Simulation summary

PBEsol run on Cu₆In₃Sc₂GaO₁₂ (P3̄1m, trigonal) finished: density ρ = 5.793 g cm⁻³, average distance from each atom to its closest neighbor = 1.899 angstrom, lattice parameter a = 5.578 angstrom, length of lattice vector c = 11.46 angstrom, mean separation ⟨d⟩ between gallium and its 6 closest neighbors = 2.028 angstrom, mean separation ⟨d⟩ between scandium and its 6 closest neighbors = 2.137 angstrom
PBE run on V₃SnO₈ (Immm, orthorhombic) finished: density ρ = 5.189 g cm⁻³, average distance from each atom to its closest neighbor = 1.948 angstrom, lattice parameter a = 5.975 angstrom, unit cell dimension b = 6.510 angstrom, length of lattice vector c = 6.574 angstrom, mean separation ⟨d⟩ between vanadium and its 6 closest neighbors = 1.946 angstrom
PBEsol run on Al4PSbAs2 (I-4) finished: density ρ = 3.594 g cm⁻³, average distance from each atom to its closest neighbor = 2.446 angstrom, lattice parameter a = 5.750 angstrom, length of lattice vector c = 11.47 angstrom, mean separation ⟨d⟩ between arsenic and its 4 closest neighbors = 2.470 angstrom, mean separation ⟨d⟩ between antimony and its 4 closest neighbors = 2.620 angstrom
PBE run on BaCd₃O₄ (Pm3̄m, cubic) finished: density ρ = 6.954 g cm⁻³, average distance from each atom to its closest neighbor = 2.524 angstrom, lattice parameter a = 5.048 angstrom, mean separation ⟨d⟩ between barium and its 6 closest neighbors = 2.524 angstrom, mean separation ⟨d⟩ between cadmium and its 6 closest neighbors = 2.524 angstrom
PBEsol run on Zn4Te3S (P-43m) finished: density ρ = 5.487 g cm⁻³, average distance from each atom to its closest neighbor = 2.471 angstrom, lattice parameter a = 5.894 angstrom, mean separation ⟨d⟩ between tellurium and its 4 closest neighbors = 2.612 angstrom, mean separation ⟨d⟩ between sulfur and its 4 closest neighbors = 2.386 angstrom
PBEsol run on Zn4SeS3 (P-43m) finished: density ρ = 4.532 g cm⁻³, average distance from each atom to its closest neighbor = 2.341 angstrom, lattice parameter a = 5.429 angstrom, mean separation ⟨d⟩ between sulfur and its 4 closest neighbors = 2.331 angstrom, mean separation ⟨d⟩ between selenium and its 4 closest neighbors = 2.413 angstrom
PBEsol run on HfZrNb₂O₈ (I4̄2m, tetragonal) finished: density ρ = 7.611 g cm⁻³, average distance from each atom to its closest neighbor = 2.048 angstrom, lattice parameter a = 5.021 angstrom, length of lattice vector c = 10.10 angstrom, mean separation ⟨d⟩ between zirconium and its 4 closest neighbors = 2.082 angstrom, mean separation ⟨d⟩ between hafnium and its 4 closest neighbors = 2.051 angstrom
PBEsol run on BaSiGe (I4₁md, tetragonal) finished: density ρ = 5.056 g cm⁻³, average distance from each atom to its closest neighbor = 2.713 angstrom, lattice parameter a = 4.670 angstrom, length of lattice vector c = 14.34 angstrom, mean separation ⟨d⟩ between germanium and its 3 closest neighbors = 2.546 angstrom, mean separation ⟨d⟩ between silicon and its 3 closest neighbors = 2.546 angstrom
PBE run on YSiGeTaO₈ (I4̄m2, tetragonal) finished: density ρ = 5.861 g cm⁻³, average distance from each atom to its closest neighbor = 1.787 angstrom, lattice parameter a = 6.788 angstrom, length of lattice vector c = 6.130 angstrom, mean separation ⟨d⟩ between silicon and its 4 closest neighbors = 1.660 angstrom, mean separation ⟨d⟩ between germanium and its 4 closest neighbors = 1.757 angstrom
PBEsol run on Pt4AlTlP3I3 (P3m1) finished: density ρ = 9.587 g cm⁻³, average distance from each atom to its closest neighbor = 2.514 angstrom, lattice parameter a = 7.330 angstrom, mean separation ⟨d⟩ between thallium and its 3 closest neighbors = 2.895 angstrom, mean separation ⟨d⟩ between aluminum and its 3 closest neighbors = 2.517 angstrom
PBEsol run on In₃GaSbN₃ (Pm, monoclinic) finished: density ρ = 6.845 g cm⁻³, average distance from each atom to its closest neighbor = 2.061 angstrom, lattice parameter a = 5.645 angstrom, unit cell dimension b = 3.320 angstrom, length of lattice vector c = 7.808 angstrom, β (conventional cell) = 106.6 °
PBE run on HfZr₂NbTi₄Si₈ (Pmm2, orthorhombic) finished: density ρ = 5.635 g cm⁻³, average distance from each atom to its closest neighbor = 2.643 angstrom, lattice parameter a = 3.734 angstrom, unit cell dimension b = 7.631 angstrom, length of lattice vector c = 8.996 angstrom, mean separation ⟨d⟩ between zirconium and its 12 closest neighbors = 2.883 angstrom